Computed values

Crystal; Symmetry; System; Method; Remark; Principal value of A(⁶⁹Ga) closest to zero [MHz]; Middle principal value of A(⁶⁹Ga) by magnitude [MHz]; Largest-magnitude principal value of the ⁶⁹Ga hyperfine tensor [MHz]
wurtzite GaN; P63mc; S on N's site next to a vacancy of N, charge +1, spin 1/2, about C1 symmetry, nucleus: Ga with 3 N at 1.93 to 1.95 Å, with the most spin; DFT-HSE06; the isotropic part lacks core polarization; 602; 604; 709
beta-gallium sesquioxide; No. 12; chlorine dopant on an oxygen site neighboring a calcium dopant on a gallium site, charge +1, spin 1/2, on the O site with 3 Ga at a mean 1.91 Å and the Ga site with 6 O at a mean 2.00 Å, about C1 symmetry, nucleus: Ga with 6 O at 1.92 to 2.07 Å, 2.07 Å from the atom with the most spin; DFT-HSE06; the isotropic part lacks core polarization; -45.3; -45.8; -47.4
gallium monoarsenide; -; arsenic-site vacancy neighboring a gallium-on-arsenic antisite, charge +2, spin 1/2, about Cs symmetry, nucleus: Ga with 3 As at 2.43 to 2.47 Å and 1 Ga at 2.46 Å, 2.46 Å from the atom with the most spin, mean of 2 alike; DFT-HSE06; "probably depends on the cell's size; the isotropic part lacks core polarization"; 227; 231; 362